Computed values

* Ga2Se2Te [I4_1md], +4.5% biaxial strain in the (100) plane, other dimensions held: MS1 calculated band gap 1.6 eV
* LaTiN2 [P4/mmm], on the lattice of LaMoN2: HSEsol+SOC calculated band gap 0.0 eV
* SnGe5Si2 [Cmm2]: DFT-r2SCAN calculated band gap 0.1 eV
* In5P4Sb [Imm2]: DFT-HSE06 calculated band gap 0.6 eV
* In4Bi [P-3m1], +1.6% uniaxial strain along [1-100]: DFT-PBEsol calculated band gap 0.0 eV
* Mg2HfZrAu4 [P4/mmm]: DFT-HSE06 calculated band gap 0.0 eV
* FeIn2 [Fmmm]: DFT-HSE06 (remark: not the ground state) calculated band gap 0.0 eV
* AgLa3Mg2 [P4/mmm]: DFT-r2SCAN calculated band gap 0.0 eV
* IrLaZn [P-6m2], +0.8% uniaxial strain along [1-100]: DFT-HSE06 calculated band gap 0.0 eV
* M'-LuO4Ta [P2/c]: DFT-HSE06 calculated band gap 5.7 eV
* LaLiS2 [I4_1/amd], on the lattice of LiYS2: B1WC calculated band gap 2.5 eV
* S2SeTe2Zn5 [C2/m]: r2SCAN+rVV10 calculated band gap 0.0 eV
* KTlCu4Nb2S8 [Pm], +1% biaxial strain in the (100) plane: DD-RSH-CAM+SOC calculated band gap 3.1 eV
* H6IrNaSr [P3m1]: DSH+SOC calculated band gap 5.2 eV
* Na2ZnGeSeS3 [Cm]: B1WC calculated band gap 2.2 eV
* Cu2KNaSe2 [P-3m1], -3% biaxial strain in the (0001) plane: LDA (VWN) (remark: doubtful: the gap is so narrow that the bands may be crossed or inverted) calculated band gap 0.0 eV